compound, system, theory, remark, result
"self-trapped hole center in a-InGaZnO4 (peroxide configuration, q = +2)", "sites at the valence band top, averaged", HSE06 (relaxed in HSE06), "a learned potential made the glass; not checked against measurements, and a related check on crystals missed", U_eff -0.62 eV
interstitial C near the interface of SiO2 on the polar faces of 4H-SiC, "0.9 Å inside the a-SiO2 layer, measured from interface 2 with the C-face (000-1) of 4H-SiC, charge +1: bonded to 2 O + 1 Si, charge -2: bonded to 2 O + 2 Si", r2SCAN meta-GGA, one site in one model; includes a wider rearrangement of the stack; the defect moves or rebonds away from this site; not converged with the cell's size; its depth differs with its charge; the same calculation in HSE06 missed its lab check, effective Hubbard correlation energy U of the defect at charge -1 0.53 eV